Computed values

GGA-PBEsol gives Ni5Ga2Al3 (P4/mmm, #123) (remark: doubtful: it includes the strain energy of another functional's geometry) a formation energy per atom of -0.57 eV/atom.